Computed values

- a-InGaZnO (In:Ga:Zn = 4:2:3), O atom (bonded to 3 In and 1 Zn; 3.67 Å from the defect) at interstitial H (charge +1; as a hydroxyl; nearest metals Ga at 2.4 Å, In at 2.7 Å, Ga at 2.8 Å, In at 2.8 Å and In at 2.8 Å): r2SCAN meta-GGA (remark: not checked against measurements; a learned potential made the glass; without the cell's charged background, about 0.2 eV higher per unit of positive charge; with the core hole its sign may differ) initial-state O 1s binding-energy shift (relative to its element's mean in the defect-free film) -0.01 eV, initial-state O 1s binding-energy shift (relative to the same atom without the defect) 0.05 eV
- a-InGaZnO (In:Ga:Zn = 2:1:1), O atom (neighbours Ga at 1.92 Å (which has 4 O), Zn at 2.00 Å (4 O), In at 2.14 Å (4 O), Zn at 2.24 Å (5 O); 2.98 Å from the defect) at an O vacancy (charge +1; the missing O was bonded to 3 In and 1 Zn; nearest metals In at 1.9 Å, Zn at 2.2 Å, In at 2.3 Å, In at 2.4 Å and Ga at 3.3 Å): r2SCAN meta-GGA (remark: not checked against measurements; a learned potential made the glass; this form is never the stable one in HSE06) isotropic ¹⁷O hyperfine coupling -48.4 MHz, principal ¹⁷O hyperfine value (smallest in size) -33.5 MHz, principal ¹⁷O hyperfine value (middle in size) -33.7 MHz, principal ¹⁷O hyperfine value (largest in size) -78.0 MHz
- low-density amorphous InGaZnO₄ (4.75 g/cm³), O atom (neighbours Ga at 1.84 Å (which has 3 O), In at 2.12 Å (5 O), In at 2.13 Å (6 O); 2.94 Å from the defect) at an O vacancy (charge 0; the missing O was bonded to 2 Ga and 1 Zn; nearest metals Zn at 1.3 Å, Ga at 1.6 Å, Ga at 1.7 Å, Ga at 3.5 Å and In at 3.8 Å): r2SCAN with half a core hole (remark: such values missed their lab check; a learned potential made the glass) shift of the onset of the O K-edge absorption (relative to the same atom without the defect) -0.50 eV, shift of the centroid of the O K-edge absorption (relative to the same atom without the defect) 0.02 eV
- gas-phase dissociative electron attachment e⁻ + HfCl3(OMe) → HfCl3 + OCH3⁻: B2GP-PLYP-D3(BJ)//ωB97X-D3(BJ) (remark: not checked against measurements) thermochemical threshold energy at 0 K 3.98 eV
- the first transition state in the aqueous cleavage of the Si-O bond of Si(OH)2-O in the ring Si(OH)2O(SiH2O)2 (a cluster model of strained SiO2) by acid hydrolysis with H3O⁺, 3 further explicit waters, etchant at 1 mol/L, associative path; at this point: Si-O forms: ωB97M-V/SMD//B3LYP-D4 Si-O Wiberg bond order (bond to the leaving group) 0.71, intrinsic atomic orbital charge on the central Si 1.91 e, intrinsic atomic orbital charge on the leaving O -1.01 e, Si-O Wiberg bond order (forming bond) 0.19
- wurtzite Al0.75Sc0.25N with Y on 2.08% of the cation sites, stress-free, one quasi-random Al35Sc12YN48 cell, single domain: r2SCAN+rVV10 (remark: this method missed its lab check) piezoelectric constant d33 15.1 pm/V, piezoelectric constant d31 -5.7 pm/V, piezoelectric constant d15 -2.9 pm/V, piezoelectric constant d33,f of a clamped film (along c) 9.09 pm/V
- GaN [P6₃mc], Be_Ga at the ESF on the (0001) plane, charge state -1: HSE06 on r2SCAN geometries (remark: not checked against measurements) segregation energy (on the site nearest the fault plane, negative if bound, from the side of the polar fault on which the guest's energy is lower) 0.195 eV, segregation energy (on the lowest site near the fault, negative if bound, from the side of the polar fault on which the guest's energy is lower) 0.005 eV
- amorphous SiO₂ with 4.1×10¹⁴ OH/cm², reaction O-H* + AlMe3 → O-AlMe2* + CH4 (AlMe3 = trimethylaluminium) at a full inhibitor layer of (dimethylamino)trimethylsilane (bound by SiMe3(NMe2) + H* → SiC3H9* + C2H7N; 2.8 per nm²), 10 Pa gas pressure, 1.45 nm² cell: transition-state theory on HSE06-D3(BJ)//r2SCAN+rVV10 (remark: not checked against measurements; one patch of a glass that a learned potential made; the slab has a lower form; with estimated vibrations) log10 of the net rate per site in s⁻¹, ignoring competing reactions (150 °C) -10.7, log10 of the net rate per site in s⁻¹, ignoring competing reactions (250 °C) -9.3, log10 of the net rate per site in s⁻¹, ignoring competing reactions (350 °C) -8.3